DFT results

According to r2SCAN+rVV10, Cs2MnTe2 [No. 72] has an electron DOS effective mass of 1.1 m_e, an effective density of states in the conduction band at room temperature of 2.9e+19 per cm³, an E(next same-spin CB) − E(lowest CB) of 0.10 eV, an effective hole mass of 4.4 m_e, a valence band DOS mass of 6.5 m_e and an effective density of states in the valence band at room temperature of 4.2e+20 per cm³.